crystal, space group, case, method, computed HOMO-LUMO gap [eV]
CaSn2S3, I4/mmm, "In substituting for Sn, 1 in 10", r2SCAN, 0.000